First-principles data

compound  space group  case  method  paramagnetic DMFT band gap [eV]  maximum persistent local moment μ_loc (one Cartesian component, paramagnetic DMFT) [μB]  largest DMFT instantaneous local moment m_inst along the spin quantisation axis [μB]
iron cobalt tin germanide (Fe7Co10SnGe2)  I4/mmm, tetragonal  double counting: fixed, bands: r2scan, kelvin: 600  r2SCAN+DMFT at 600 K with a fixed double counting, paramagnetic  0.0  2.54  2.75